DFT results

an isolated Li⁰–S⁰ atom pair (lowest state found, head-on (180° c.m. scattering), c.m. energies) was studied in scalar-relativistic ωB97M-V (remark: not checked against measurements), where its r_min(E = 1000 eV) equals 0.2217 Å and its r_min(E = 3000 eV) equals 0.1157 Å.
the isolated neutral Se–Se diatomic system (lowest state found, head-on (180° c.m. scattering), c.m. energies) was studied in scalar-relativistic PBE0 (remark: not checked against measurements), where its r_min(E = 1 eV) equals 1.714 Å, its r_min(E = 3 eV) equals 1.657 Å, its r_min(E = 10 eV) equals 1.524 Å, its r_min(E = 30 eV) equals 1.332 Å, its r_min(E = 100 eV) equals 1.066 Å and its r_min(E = 300 eV) equals 0.823 Å.
an isolated Mn⁰–Os⁰ atom pair (lowest state found, head-on (180° c.m. scattering), c.m. energies) was studied in scalar-relativistic LDA (remark: not checked against measurements; lacks spin-orbit coupling, which matters here), where its r_min(E = 1 eV) equals 1.530 Å, its r_min(E = 3 eV) equals 1.487 Å, its r_min(E = 10 eV) equals 1.387 Å, its r_min(E = 30 eV) equals 1.243 Å and its r_min(E = 100 eV) equals 1.043 Å.
Within scalar-relativistic LDA, an isolated Cl⁰–Lu⁰ atom pair (lowest state found, head-on (180° c.m. scattering), c.m. energies) (remark: not checked against measurements) is found to have a r_min(E = 1 eV) of 1.690 Å, a r_min(E = 3 eV) of 1.639 Å, a r_min(E = 10 eV) of 1.512 Å, a r_min(E = 30 eV) of 1.316 Å, a r_min(E = 100 eV) of 1.047 Å and a r_min(E = 300 eV) of 0.813 Å.
an isolated Cs⁰–Hf⁰ atom pair (lowest state found, head-on (180° c.m. scattering), c.m. energies) was studied in scalar-relativistic r2SCAN (remark: not checked against measurements; lacks spin-orbit coupling, which matters here), where its r_min(E = 1 eV) equals 2.424 Å, its r_min(E = 3 eV) equals 2.200 Å, its r_min(E = 10 eV) equals 1.901 Å, its r_min(E = 30 eV) equals 1.610 Å and its r_min(E = 100 eV) equals 1.285 Å.
an isolated Ne⁰–La⁰ atom pair (lowest state found, head-on (180° c.m. scattering), c.m. energies) was studied in scalar-relativistic ωB97M-V (remark: not checked against measurements), where its r_min(E = 1000 eV) equals 0.509 Å and its r_min(E = 3000 eV) equals 0.3402 Å.
an isolated Co⁰–Tc⁰ atom pair (lowest state found, head-on (180° c.m. scattering), c.m. energies) was studied in scalar-relativistic PBE0 (remark: not checked against measurements), where its r_min(E = 1 eV) equals 1.722 Å, its r_min(E = 3 eV) equals 1.603 Å, its r_min(E = 10 eV) equals 1.416 Å, its r_min(E = 30 eV) equals 1.227 Å, its r_min(E = 100 eV) equals 1.004 Å and its r_min(E = 300 eV) equals 0.799 Å.
Within scalar-relativistic r2SCAN, an isolated Ca⁰–Ir⁰ atom pair (lowest state found, head-on (180° c.m. scattering), c.m. energies) (remark: not checked against measurements; lacks spin-orbit coupling, which matters here) is found to have a r_min(E = 1 eV) of 1.681 Å, a r_min(E = 3 eV) of 1.612 Å, a r_min(E = 10 eV) of 1.476 Å, a r_min(E = 30 eV) of 1.299 Å and a r_min(E = 100 eV) of 1.065 Å.
an isolated Si⁰–I⁰ atom pair (lowest state found, head-on (180° c.m. scattering), c.m. energies) was studied in scalar-relativistic LDA (remark: not checked against measurements), where its r_min(E = 1 eV) equals 1.824 Å, its r_min(E = 3 eV) equals 1.754 Å, its r_min(E = 10 eV) equals 1.600 Å, its r_min(E = 30 eV) equals 1.378 Å, its r_min(E = 100 eV) equals 1.068 Å and its r_min(E = 300 eV) equals 0.804 Å.
an isolated Mo⁰–Cd⁰ atom pair (lowest state found, head-on (180° c.m. scattering), c.m. energies) was studied in scalar-relativistic MP2 (remark: not checked against measurements), where its r_min(E = 1000 eV) equals 0.697 Å and its r_min(E = 3000 eV) equals 0.4949 Å.
Within scalar-relativistic PBE0, the isolated neutral Cs–Cs diatomic system (lowest state found, head-on (180° c.m. scattering), c.m. energies) (remark: not checked against measurements) is found to have a r_min(E = 1000 eV) of 0.756 Å and a r_min(E = 3000 eV) of 0.540 Å.
Within scalar-relativistic PBE0, an isolated Ir⁰–Hg⁰ atom pair (lowest state found, head-on (180° c.m. scattering), c.m. energies) (remark: not checked against measurements) is found to have a r_min(E = 300 eV) of 1.033 Å, a r_min(E = 1000 eV) of 0.788 Å and a r_min(E = 3000 eV) of 0.594 Å.
an isolated Cr⁰–Ir⁰ atom pair (lowest state found, head-on (180° c.m. scattering), c.m. energies) was studied in scalar-relativistic Hartree-Fock (remark: not checked against measurements), where its r_min(E = 300 eV) equals 0.853 Å, its r_min(E = 1000 eV) equals 0.641 Å and its r_min(E = 3000 eV) equals 0.4612 Å.
an isolated pair of neutral P and Zr atoms (lowest electronic state found, head-on collision, by centre-of-mass energy) was studied in scalar-relativistic Hartree-Fock (remark: not checked against measurements), where its r_min(E = 1 eV) equals 1.873 Å, its r_min(E = 3 eV) equals 1.781 Å, its r_min(E = 10 eV) equals 1.575 Å, its r_min(E = 30 eV) equals 1.324 Å, its r_min(E = 100 eV) equals 1.039 Å and its r_min(E = 300 eV) equals 0.776 Å.
Within scalar-relativistic MP2, an isolated pair of neutral Kr and Cd atoms (lowest electronic state found, head-on collision, by centre-of-mass energy) (remark: not checked against measurements) is found to have a r_min(E = 1000 eV) of 0.671 Å and a r_min(E = 3000 eV) of 0.4735 Å.
an isolated Rh⁰–Hf⁰ atom pair (lowest state found, head-on (180° c.m. scattering), c.m. energies) was studied in scalar-relativistic PBE0 (remark: not checked against measurements), where its r_min(E = 300 eV) equals 0.935 Å, its r_min(E = 1000 eV) equals 0.712 Å and its r_min(E = 3000 eV) equals 0.526 Å.